r2SCAN run on fluorine incorporated in place of oxygen in an amorphous oxide of In, Ga and Zn in the atomic ratio 5:1:6, at an O site originally bonded to Zn at 1.97 Å, In at 2.05 Å, In at 2.12 Å, Zn at 2.33 Å, Fermi level at the conduction band minimum, against ½F2 and ½O2 (remark: a learned potential made the glass; not checked against measurements; one site in one model) finished: E_form, charge state +1 = -1.45 eV
ωB97M-V//PBE0-D3(BJ) run on gas-phase reaction IrBr3 → IrBr2 + Br (remark: not checked against measurements; a ground state's spin is unsure; spin-orbit coupling is treated only roughly) finished: bond dissociation energy at 298 K (as an enthalpy) = 176.4 kJ/mol, ΔG_rxn at 298 K and 1 bar = 145 kJ/mol, ΔG_rxn at 500 K and 1 bar = 124 kJ/mol, ΔG_rxn at 700 K and 1 bar = 102 kJ/mol